Calculations on the (10-11) surface of NbSi2 [P6422] (outer planes as cut: Si/Si/Si/Si at depths of 0.0/0.6/0.7/1.3 Å) with r2SCAN+rVV10//rev-vdW-DF2 (remark: not checked against measurements) yield an E_surf (at mid-range chemical potentials) of 2.43 J m⁻².
With PBEsol on r2SCAN+rVV10 geometries, we obtain for an unsupported (2̄01) thin film of β-phase (C2/m) Ga₂O₃ with a thickness of 6 cation layers (4 H₂O adsorbed per side per 45 Å², (2×1) surface unit cell, indices of the 12.2 × 3.0 × 5.8 Å bulk cell) (remark: the same calculation in r2SCAN+rVV10 missed its lab check) an E_surf (mean of both faces, relative to the crystal and free H2O at 0 K) of -0.75 J m⁻² and a [E(slab + n H₂O) − E(bare slab) − n E(H₂O)]/n of -1.165 eV.
Calculations on a suspended 3-cation-layer-thick membrane cut parallel to the (110) plane of polar orthorhombic HfO₂ (Pmn2_1) (clean slab, indexed to a 3.4 × 5.1 × 3.8 Å bulk cell) with HSE06 on r2SCAN+rVV10 geometries (remark: not checked against measurements) yield an E_surf (mean of both faces) of 1.29 J m⁻², an E − E(bulk monoclinic P21/c) of 762.6 meV per cation, a parent-crystal ΔE vs. bulk monoclinic (P21/c) of 135.6 meV per cation and a vacuum-level difference ΔE_vac between the two sides (absolute value) of 0.00 eV.
With PBEsol on r2SCAN+rVV10 geometries, we obtain for a substrate-free Hf₀.₅Zr₀.₅O₂ film with a thickness of 5 cation layers, cut parallel to the (111) plane of the polar Pca21 crystal (1 O²⁻ per 91 Å² in excess on the positive surface with an equal deficit on the negative surface, 1×2 cell, Hf and Zr occupying alternate planes, polar along c) (remark: not checked against measurements) an E_surf (mean of both faces) of 1.28 J m⁻², an E − E(bulk monoclinic P21/c) of 418.3 meV per cation, a parent-crystal ΔE vs. bulk monoclinic (P21/c) of 55.2 meV per cation, a surface charge-pair formation energy E_f with respect to the clean film (per pair, negative when favoured) of -0.776 eV and a vacuum level of the positively polarized surface relative to the negatively polarized surface of 0.22 eV.
With r2SCAN+rVV10, we obtain for a substrate-free ZrO₂ film with a thickness of 4 cation layers, cut parallel to the (111) plane of the polar Pca21 crystal (polarization along c, per 46 Å² cell: 4 H₂O on each side, 1 H⁺ removed from the positive side and added to the negative side) (remark: not checked against measurements) an E_surf (mean of both faces, relative to the crystal and free H2O at 0 K) of -0.32 J m⁻², an energy with respect to the bulk monoclinic (P21/c) phase and isolated H₂O at 0 K of -79.1 meV per cation, a parent-crystal ΔE vs. bulk monoclinic (P21/c) of 34.8 meV per cation and a change in total energy per cell when the adsorbate-free film takes up H₂O (negative if stabilizing) of -10.712 eV.
Calculations on the (110) surface of TiSi2 [Fddd] (outer planes as cut: Si2/Ti2/Si2/Si2 at depths of 0.0/0.7/1.4/2.1 Å, axes: 4.8 × 8.3 × 8.5 Å) with r2SCAN+rVV10//rev-vdW-DF2 (remark: not checked against measurements) yield an E_surf of 2.55 J m⁻².
With PBEsol on r2SCAN+rVV10 geometries, we obtain for a substrate-free alpha-Al₂O₃ film (R3̄c corundum) with (011̄2) orientation and 8 layers of cations (orientation given for a 4.8 × 4.8 × 13.0 Å bulk cell, excess oxygen bound as peroxide, 1 O per 24 Å² cell on each surface) (remark: not checked against measurements) an E_surf (mean of both faces, relative to the crystal and free O2 at 0 K) of 2.51 J m⁻², an energy relative to bulk corundum (α phase, R3̄c) and isolated O₂ at 0 K of 476.3 meV per cation, a surface peroxide formation energy E_f per extra O atom (bare slab reference, O₂ reservoir, negative if favorable) of 1.028 eV and a vacuum-level difference ΔE_vac between the two sides (absolute value) of 0.00 eV.
Calculations on a free-standing (100) film of 8 cation layers cut from anatase (I41/amd) TiO2 (2×1 cell, with 4 × (O replaced by NH) on each face per 72 Å² cell) with LDA on r2SCAN+rVV10 geometries (remark: not checked against measurements) yield an E_surf (mean of both faces, relative to the crystal and free NH3 and H2O at 0 K) of 1.67 J m⁻² and an energy of reaction of the bare film with NH₃ to release H₂O, per O replaced by NH (exothermic if negative) of 0.852 eV.
Calculations on a free-standing (11-20) film of 10 cation layers cut from wurtzite (P63mc) GaN (with 1 NH3 taken up on each face per 29 Å² cell) with r2SCAN+rVV10 (remark: not checked against measurements) yield an E_surf (mean of both faces, relative to the crystal and free NH3 at 0 K) of 1.14 J m⁻², an E − E(bulk P63mc wurtzite + free NH₃) at 0 K of 203.1 meV per cation and a [E(slab + n NH₃) − E(bare slab) − n E(NH₃)]/n of -1.884 eV.
With optB88-vdW//rev-vdW-DF2, we obtain for the (110) surface plane of IrSi [Pnma] (outer planes as cut: Si/Ir2/Si/Si at depths of 0.0/0.5/1.0/1.4 Å, axes: 5.6 × 3.3 × 6.3 Å) (remark: not checked against measurements) an E_surf of 2.14 J m⁻².
With LDA on r2SCAN+rVV10 geometries, we obtain for a cubic MgO (110) slab model (rock salt, Fm-3m, 10 cation layers, no substrate) (2×2 slab, coverage of 3 H₂O per 50 Å² on each face) (remark: the same calculation in r2SCAN+rVV10 missed its lab check) an E_surf (mean of both faces, relative to the crystal and free H2O at 0 K) of 0.07 J m⁻² and a [E(slab + n H₂O) − E(bare slab) − n E(H₂O)]/n of -2.563 eV.
With optB88-vdW//rev-vdW-DF2, we obtain for the (101̄2) surface plane of VSi₂ [P6₂22] (outer planes as cut: Si2/Si/VSi/V at depths of 0.0/0.4/0.8/1.2 Å) (remark: not checked against measurements) an E_surf (at mid-range chemical potentials) of 1.98 J m⁻².
With HSE06 on r2SCAN+rVV10 geometries, we obtain for a free-standing wurtzite (P6_3mc) AlN(112̄0) slab with 5 cation layers (bare surfaces) (remark: not checked against measurements) an E_surf (mean of both faces) of 2.45 J m⁻², a formation energy E_f with respect to bulk wurtzite (P63mc) of 817.3 meV per cation and a vacuum-level difference ΔE_vac between the two sides (absolute value) of 0.00 eV.
Calculations on a cubic ZnO (110) slab model (rock salt, Fm-3m, 12 cation layers, no substrate) (bare surfaces) with one-shot HSE06 on r2SCAN+rVV10 orbitals and geometries (remark: not checked against measurements) yield an E_surf (mean of both faces) of 1.63 J m⁻², a formation energy E_f with respect to bulk wurtzite (P63mc) of 474.4 meV per cation and an energy of the crystal that it was cut from relative to the bulk wurtzite (P63mc) phase of 256.7 meV per cation.